Calculated properties

| Compound | Space group | Theory | Upper d-band edge (occupied states) [eV] |
|---|---|---|---|
| AuAl | P212121 | r²SCAN | -4.22 |